A Si–Mg defect pair (Si_Zr–Mg_Zr) in monoclinic ZrO2 (q = -1, S = 1/2, approximately C1 symmetry) was studied in PBEsol on HSE06 geometries (remark: this charge is never the stable one), where its net spin on all the Mg atoms equals 0.00 electrons, its net spin on all the O atoms equals 1.03 electrons, its net spin on all the Si atoms equals 0.00 electrons and its net spin on all the Zr atoms equals -0.03 electrons. Within optB86b-vdW on r2SCAN geometries, Be on the Ru site in Al1 Ru1 in No. 221 (element-rich limits at μi = μi(pure element) or where a vacancy formation energy reaches zero, other compounds neglected) (remark: not checked against measurements) is found to have a solution energy (Ru-rich, Be from bulk Be) of 0.85 eV and a solution energy (Al-rich, Be from bulk Be) of -0.40 eV. A Ga atom (with a share of the trapped electrons; neighbours O at 1.89, 1.93 and 1.95 Å; nearest metal Zn at 2.55 Å; 2.29 Å from the defect) at interstitial H (charge -1; as a hydroxyl; nearest metals Ga at 2.3 Å, Zn at 2.3 Å, Zn at 2.6 Å, Zn at 2.7 Å and Zn at 2.8 Å) in amorphous In-Ga-Zn-O (In:Ga:Zn = 1:3:6) was studied in r2SCAN meta-GGA (remark: a learned potential made the glass; metals trap two of the electrons, and in HSE06 such forms are almost never as stable as charge +1), where its gain of s electrons in the atom's sphere (relative to the same atom without the defect) equals 0.12. Within r2SCAN ΔSCF on HSE06 geometries, an O atom (bonded to 3 Al at 1.78 to 1.83 Å; 2.6 Å from the defect's centre; 2.3 Å into the amorphous Al2O3 from the interface) at an O vacancy (charge 0; at the interface) in a stack of orthorhombic Hf0.5Zr0.5O2(100) on amorphous Al2O3 (remark: atoms' shifts narrowly missed their lab check; one small model of the interface; the alloy is an ordered stand-in; includes this model's interface dipole) is found to have a core-level O 1s binding-energy shift (relative to the mean line inside the orthorhombic Hf0.5Zr0.5O2 without the defect) of 0.60 eV. An O atom (bonded to 1 Ga and 2 Zn; to 4 Zn without the defect; 2.45 Å from the defect) at interstitial H (charge -1; as a hydroxyl; nearest metals Ga at 2.4 Å, Ga at 2.5 Å, Zn at 2.8 Å, Ga at 2.8 Å and Zn at 3.3 Å) in amorphous Ga-Zn mixed oxide with a molar Ga-to-Zn ratio of 1:2 was studied in r2SCAN meta-GGA (remark: such values missed their lab check; a learned potential made the glass; it may ionize in a larger cell; metals trap two of the electrons, and in HSE06 such forms are almost never as stable as charge +1; includes a lasting rearrangement of the glass), where its quadrupole coupling C_Q of ¹⁷O equals 2.27 MHz and its field-gradient asymmetry η equals 0.64. A Zn–Sn defect pair (Zn_Ga–Sn_Ga) in beta-Ga2O3 (charge +1, spin 1/2, on the Ga site with 4 O at a mean 1.84 Å and the Ga site with 6 O at a mean 2.00 Å, about Cs symmetry, nucleus: O with 2 Ga at 1.80 to 1.88 Å and 1 Zn at 1.87 Å, 2.99 Å from the atom with the most spin, mean of 2 alike) was studied in HSE06 hybrid DFT, where its isotropic ¹⁷O hyperfine coupling a equals -2.28 MHz, its axial ¹⁷O hyperfine coupling b (A∥ = a + 2b) equals -3.70 MHz, its quadrupole coupling eQVzz/h of ¹⁷O equals 6.21 MHz, its field-gradient asymmetry η equals 0.40, its net spin on the atom (in its Voronoi cell) equals 0.019 electrons and its net p spin on the atom (in its PAW sphere) equals 0.018 electrons. Within ωB97X-D3(BJ), the transition state of the gas-phase protolysis Rh(C2H4)2(acac) + PH3 → Rh(C2H4)2(PH2) + Hacac (singlet path; Hacac: acetylacetone (enol), acac: acetylacetonate) is found to have a magnitude of the imaginary frequency of 1213 cm-1 and a total Hirshfeld charge on the first reactant's atoms of -0.04 e. Within r2SCAN+rVV10, the reaction O-Ge(OMe)3* + Te(SiMe3)2 → O-Ge(OMe)2(Te(SiMe3))* + SiMe3(OMe) (ligand swap with a co-reactant; following O-H* + Ge(OMe)4 → O-Ge(OMe)3* + MeOH; the grafted Ge is bonded to one O of the surface) on α-cristobalite SiO2(101) with 4.9 single silanols per nm² (1.63 nm² cell) (remark: not checked against measurements; a higher saddle may lie on the way) is found to have an activation barrier (from the adsorbed state) of 0.83 eV, a transition-state energy (relative to the separated reactants) of 0.01 eV, a reverse barrier (from the adsorbed products) of 1.69 eV and an overall barrier (largest rise from any state to a later one, desorption included) of 0.83 eV. Within r2SCAN+rVV10, Hf0.5Zr0.5O2 with the monoclinic P21/c structure and dual cation substitution by La (3.12%) and P (3.12%) (zero stress, one Hf15Zr15LaPO64 special quasirandom structure (SQS)) is found to have an effective coordination number of P of 4.0, a mean bond length of P of 1.560 Å, an effective coordination number of O of 3.2 and a mean bond length of O of 2.096 Å. A Zn atom (bonded to 5 O; 3.20 Å from the defect) at interstitial H (charge -1; as H on metal; nearest metals Zn at 1.7 Å, Zn at 1.8 Å, In at 2.9 Å, Zn at 3.0 Å and Zn at 3.2 Å) in amorphous In-Zn mixed oxide with a molar In-to-Zn ratio of 1:2 was studied in HSE06 on r2SCAN geometries (remark: such values missed their lab check; a learned potential made the glass; usually not the lowest form at this charge), where its quadrupole coupling C_Q of ⁶⁷Zn equals 19.3 MHz. F on N's site next to Ge on Ga's site in wurtzite GaN in P63mc (net spin 0 μB at charge +3 and 1 μB at charge +2) was studied in HISS + one-dimensional multiphonon theory with HSE06 coupling (remark: one charge is never the lowest (negative U); the pair isn't bound at some charges; one vibration describes it poorly; the carrier changes its orbital on the way; from an extrapolated curve; near or past the s-wave limit, so it only shows fast capture; such values missed their lab check badly, and real capture can be far faster), where its direct multiphonon capture cross-section at 300 K (electron capture at charge +3) equals 4.2e-12 cm². Within optB88-vdW//rev-vdW-DF2, the elementary step WOF4* → WOF3* + F* on the Si termination of tetragonal WSi2(112) at 18.5 nm⁻² W precoverage (cell cross-section 1.24 nm^2) (remark: the same calculation in rev-vdW-DF2 missed its lab check on clean surfaces' barriers; the layer is metastable; only an estimate, as no saddle converged) is found to have an energy of the transition state relative to the gas-phase reactant of -5.47 eV. Within HSE06 hybrid DFT, a H–Sr defect pair (H_i–Sr_Hf) in monoclinic HfO2 (ground-state configuration in each charge state) (remark: the pair may not be bound; not checked against measurements) is found to have a lowest principal value of the elastic dipole (positive if it expands the crystal) (charge -3, Fermi level at the valence band top) of 15.9 eV, a middle principal value of the elastic dipole (positive if it expands the crystal) (charge -3, Fermi level at the valence band top) of 18.8 eV and a highest principal value of the elastic dipole (positive if it expands the crystal) (charge -3, Fermi level at the valence band top) of 30.4 eV. Within HISS, Ni on the Ti site in rutile TiO2 in No. 136 (spin magnetic moments of 2 and 1 μB in charge states +2 and +1, respectively) (remark: the same atoms are lower as another defect; the spin is unsure; one charge is never the lowest (negative U); depends on the cell's size; such values missed their lab check) is found to have an emission width at 0 K (electron capture at charge +2) of 0.51 eV. Within LC-ωPBE-D3(BJ)/SMD//B3LYP-D4, H3PO4-mediated Si–N bond scission in the SiCN model cluster SiF3-NHCH3 in water (3 additional explicit H₂O, etchant at 1 mol L⁻¹, alternative pathway (associative) rather than the lowest found) (remark: this method missed its lab check; rough, as a constrained structure stands in for a saddle; ωB97M-V's Si-N barriers are far below those from measured etch rates) is found to have a Gibbs energy barrier at 25 °C (largest rise from the reactants or any minimum reached first) of 77.1 kJ/mol. Within r2SCAN+rVV10//rev-vdW-DF2, the reaction SiH4* → SiH3* + H* on Rh(211) precovered with 5.6 Cl per nm² (1.07 nm² cell) (remark: not checked against measurements; an adsorbed state may be short-lived; only a state on top of the layer, and a chemisorbed one may have been missed; it may split as it lands; the slab's lower magnetic state isn't used) is found to have a reaction energy (each species adsorbed separately) of -2.87 eV. Within r2SCAN meta-GGA, an In atom (bonded to 6 O at 2.07 to 2.39 Å) in amorphous In-Zn oxide (In:Zn = 1:1) (defect-free, quenched sample 7) (remark: such values missed their lab check, which had only other elements; a learned potential made the glass) is found to have a quadrupole coupling C_Q of ¹¹⁵In of 170 MHz and a field-gradient asymmetry η of 0.86. Within harmonic transition-state theory on RPBE//rev-vdW-DF2, the decomposition of surface-bound SiH2I2 to surface-bound SiH2I and I on Si-terminated CoSi2(111) bearing an EtCp precoverage of 3.4 per nm² (cell cross-section 1.49 nm^2) (remark: the layer has a lower arrangement that the search missed; a lower path may have been missed; no saddle, and the path may rise further) is found to have a log10 of the reaction probability per collision from the gas (300 °C, if the layer doesn't block it) of -25.5. Within r2SCAN meta-GGA, Sb impurity in N1 Ti2 in No. 136 (element-rich limits at μi = μi(pure element) or where a vacancy formation energy reaches zero, other compounds neglected) (remark: this method missed its lab check; may not be converged with the cell's size; this route is in doubt) is found to have an equilibrium activation energy of diffusion by Ti vacancies, from its most stable site (Ti-rich) of 4.20 eV and an equilibrium activation energy of diffusion by Ti vacancies, from its most stable site (N-rich) of 2.00 eV. A Ga atom (bonded to 5 O; to 4 O without the defect; 3.76 Å from the defect) at an O vacancy (charge +2; the missing O was bonded to 1 In and 2 Ga; nearest metals Ga at 2.5 Å, In at 2.7 Å, In at 3.4 Å, Ga at 3.6 Å and Ga at 3.7 Å) in amorphous In-Ga mixed oxide with a molar In-to-Ga ratio of 1:5 was studied in HSE06 on r2SCAN geometries (remark: such values missed their lab check; a learned potential made the glass; includes a lasting rearrangement of the glass), where its quadrupole coupling C_Q of ⁷¹Ga equals 17.8 MHz. Within r2SCAN meta-GGA, cleavage through a sheet of Al on Cu sites in the (100) plane of Cu in Fm-3m (3.92 Al per nm² or 1 per 4 primitive cells of the plane, neutral cell, cut between atomic planes 1.79 Å apart) (remark: not checked against measurements) is found to have a relaxed work of separation (both faces together) of 3.42 J/m². An In atom (bonded to 5 O; 3.64 Å from the defect) at an O vacancy holding one H (charge +1; as H on metal; the missing O was bonded to 3 In and 1 Zn; nearest metals In at 2.0 Å, In at 2.3 Å, Zn at 2.6 Å, In at 2.7 Å and In at 3.6 Å) in amorphous In-Zn oxide (In:Zn = 1:3) was studied in r2SCAN meta-GGA (remark: not checked against measurements; a learned potential made the glass; without the cell's charged background, about 0.2 eV higher per unit of positive charge; with the core hole its sign may differ), where its initial-state In 1s binding-energy shift (relative to its element's mean in the defect-free film) equals -0.08 eV and its initial-state In 1s binding-energy shift (relative to the same atom without the defect) equals 0.06 eV. Within RPBE, Pd diffusion along the coincidence interface of Rh(111) with Al-terminated α-Al2O3(0001) (matched at 3:1 surface cells, rotated by 30°, Al2O3 strained by -2.2% and -2.2%) (remark: the same calculation in r2SCAN missed its lab check; an idealized interface; the cell's two interfaces act on each other across the thin layer) is found to have a migration barrier of the pair of substitutional Pd and a vacancy on Rh sites (along [-101]) of 1.53 eV and a migration barrier of the pair of substitutional Pd and a vacancy on Rh sites (along [1-21]) of 1.53 eV. Within r2SCAN meta-GGA, P on Si's site next to Ti on Si's site in 4H-SiC in P63mc (4H polytype, charge 0, C1 symmetry) is found to have a mean distance from P to 2 C neighbours (for the defect's P) of 1.788 Å and a net spin moment of 1 μB. Within LAK on r2SCAN geometries, an In atom (with a share of the trapped electrons; neighbours O at 2.06, 2.15, 2.30 and 2.40 Å; H at 1.75 Å; nearest metal Ga at 3.24 Å; 1.75 Å from the defect) at an O vacancy with one H 2.7 Å away (charge -1; as H on metal; the missing O was bonded to 3 In; the metals nearest to the vacant site are Ga at 1.6 Å, In at 2.1 Å, In at 2.1 Å, In at 2.2 Å and In at 3.9 Å) in amorphous In-Ga-Zn-O (In:Ga:Zn = 10:1:1) (remark: such values missed their lab check, which had only other elements; a learned potential made the glass; it may ionize in a larger cell; metals trap two of the electrons, and in HSE06 such forms are almost never as stable as charge +1) is found to have a quadrupole coupling C_Q of ¹¹⁵In of -473 MHz and a field-gradient asymmetry η of 0.31. Within r2SCAN+rVV10, HfCp(NMe2)3 adsorbed on Si(111), with one Cl on each top Si atom (molecular adsorbate, areal density 0.87 nm⁻²) (remark: the gap nearly closes, so it's sensitive to the cell and method) is found to have a shortest nonbonded distance from adsorbate H to surface Cl of 2.82 Å, a largest change in Hf-C bond length on adsorption of -0.045 Å, a largest change in Hf-N bond length on adsorption of 0.019 Å and a largest change in C-N bond length on adsorption of -0.010 Å. Within PW6B95-D3(BJ)//ωB97X-D3(BJ), the gas-phase abstraction Cu(P(CH3)3)Cp + NH2 → Cu(P(CH2)(CH3)2)Cp + NH3 (remark: the same calculation in ωB97M-V missed its lab check on activation energies) is found to have an activation enthalpy at 298 K (from separated reactants, doublet path) of -15.8 kJ/mol. Within PBEsol ΔSCF on r2SCAN+rVV10 geometries, an O atom (bonded to W; accepting an H bond from O) of intact adsorbed WOCl4 on hydroxylated α-Al2O3(0001) (15.3 bridging OH/nm²) (coverage 0.73 × 10¹⁴ cm⁻²) (remark: its lab check passed, but had no case like this; a bond of the surface opens; less sure, as electrons probably drifted into a level that the hole pulls down) is found to have a core-level O 1s binding energy (from the vacuum level of the adsorbate-free surface, calibrated to one measured line) of 535.65 eV and a core-level O 1s binding-energy shift (relative to the substrate's own line) of 1.31 eV. Cr_i in a-SiCN:H ([H] = 39 at.%) (total charge 0, sample mean over the set of cells) was studied in r2SCAN meta-GGA (remark: the glass is a bond-switching model; a saddle is unconfirmed), where its Bader charge of Cr (at the transition state of migration) equals 0.88 e, its net spin moment (at the transition state of migration) equals 4 μB, its distance from Cr to its nearest atom (at the transition state of migration) equals 1.76 Å and its strain energy of the glass (at the transition state of migration) equals 3.38 eV. an extra Co atom in amorphous TiSi2O6 (mean over cells' lowest sites) was studied in r2SCAN+rVV10 on r2SCAN geometries (remark: not checked against measurements; a learned potential made the glass; charge or spin leaves the guest in some cells), where its transition level above valence band (+2/+1) equals 2.36 eV and its transition level above valence band (+1/0) equals 3.20 eV. An O atom (neighbours Ga at 1.83 Å (which has 4 O), Ga at 1.96 Å (5 O), Ga at 1.97 Å (5 O)) in amorphous Ga-Zn mixed oxide with a molar Ga-to-Zn ratio of 5:1 (undefected host, quenched structure no. 7) was studied in LAK ΔSCF on r2SCAN geometries (remark: not checked against measurements; a learned potential made the glass), where its core-level O 1s binding-energy shift (relative to its element's mean in the defect-free film) equals -0.47 eV. polar orthorhombic (Pca21) Hf0.75Zr0.25O2 with Ge on 6.25% of the cation sites (fully relaxed (zero stress), one Hf23Zr7Ge2O64 SQS realization, single ferroelectric domain, Voigt axes 1 ∥ long lattice vector and 3 ∥ P counted from fluorite) was studied in HSE06 hybrid DFT (remark: not checked against measurements), where its elastic constant C11 equals 256 GPa, its elastic constant C22 equals 392 GPa, its elastic constant C33 equals 389 GPa, its elastic constant C23 equals 130 GPa, its elastic constant C13 equals 63 GPa and its elastic constant C12 equals 103 GPa.